DFT results

Crystal	Case	Method	Remark	Magnitude of the in-plane cation–anion polar displacement at the film center [Å]	abs. OOP polar displacement, cations vs. anions, film center [Å]
freestanding Hf0.5Zr0.5O2 membrane with (100) faces and 6 cation layers, derived from the antipolar orthorhombic Pbca polymorph	Miller indices referred to a 10.0 × 5.2 × 5.1 Å cell, alternating Hf and Zr planes, 2×1 supercell, clean surfaces	r2SCAN+rVV10	not checked against measurements	0.052	0.000
slab model of the tetragonal ZrO2 (112) surface (P42/nmc, free-standing, 8 cation layers)	Miller indices referred to a 3.6 × 3.6 × 5.2 Å cell, NH substituted for O, 3 per 37 Å² surface cell on each side	r2SCAN+rVV10	not checked against measurements	0.067	0.000